Calculated properties

We ran PET-MAD-S 1.6 (machine-learned potential) on Au3VSe4 (P-43m) (remark: without LO-TO splitting) and found that its highest phonon wavenumber at q = 0 (without LO–TO splitting) is 278 cm^-1.
When the Ni-Ag compound Ni5Ag (Cmmm, No. 65) (same cell size and shape as Ni5In) is calculated with DFT-r2SCAN (remark: without LO-TO splitting), the highest phonon wavenumber at q = 0 (without LO–TO splitting) is 252 cm^-1.
When Lu2AlGaN4 (lutetium aluminum gallium nitride) (C2/m, No. 12) is calculated with DFT-PBEsol (remark: without LO-TO splitting), the highest phonon wavenumber at q = 0 (without LO–TO splitting) is 628 cm^-1.
We ran PET-MAD-S 1.6 (machine-learned potential) on Nb3C2 (niobium carbide) (C2/m, No. 12) (remark: without LO-TO splitting) and found that its highest phonon wavenumber at q = 0 (without LO–TO splitting) is 643 cm^-1.
We ran DFT-HSE06 on the Pt-Cu-Ga compound Pt2CuGa (Pmmm, No. 47) (remark: without LO-TO splitting) and found that its highest phonon wavenumber at q = 0 (without LO–TO splitting) is 208 cm^-1.
When La3Ga2 (I4/mmm) is calculated with HSEsol (remark: without LO-TO splitting), the highest phonon wavenumber at q = 0 (without LO–TO splitting) is 128 cm^-1.
When TlHI2 (C2/c, No. 15) is calculated with r2SCAN+rVV10 (remark: without LO-TO splitting), the highest phonon wavenumber at q = 0 (without LO–TO splitting) is 751 cm^-1.
When GdScO2 (gadolinium scandium oxide) (R-3m, No. 166) (pressure: 12 GPa) is calculated with DFT-r2SCAN (remark: without LO-TO splitting), the highest phonon wavenumber at q = 0 (without LO–TO splitting) is 692 cm^-1.
When the Zr-Ru-Pd compound Zr2RuPd (Fm-3m, No. 225) is calculated with DFT-PBEsol (remark: without LO-TO splitting), the highest phonon wavenumber at q = 0 (without LO–TO splitting) is 194 cm^-1.
When SrLi2O2 (I41/amd) is calculated with LDA+U (remark: without LO-TO splitting), the highest phonon wavenumber at q = 0 (without LO–TO splitting) is 777 cm^-1.
When Be2SnGeP4 (I-4, No. 82) ((001) in-plane biaxial strain of -1.5%) is calculated with DFT-r2SCAN (remark: without LO-TO splitting), the highest phonon wavenumber at q = 0 (without LO–TO splitting) is 611 cm^-1.
We ran DFT-r2SCAN on the Ti-Zr-Ni compound Ti2ZrNi (P4/mmm, No. 123) (remark: without LO-TO splitting) and found that its highest phonon wavenumber at q = 0 (without LO–TO splitting) is 254 cm^-1.